Simulation summary

NaCl-type InP, Al substitutional on In (Al_In), 1 in every 16 substituted / r²SCAN / density of states within about 0.4 eV of the Fermi level 0.455 states/eV per atom
(001) MnPt₆Ni₅ surface in P2/m, 19.4 Å thin film / HSE06 / density of states within about 0.2 eV of the Fermi level 0.288 states/eV per atom / spin polarisation near the Fermi level -13.64 % / largest spin moment on one atom 4.184 μB
Sc₂PTe₂ in R3̄m, 2D slab, 1-layer-thick film / rVV10 / calculated band gap 0.00 eV
TiNbZn₆ in P4/mmm / PBEsol / density of states within about 0.4 eV of the Fermi level 0.546 states/eV per atom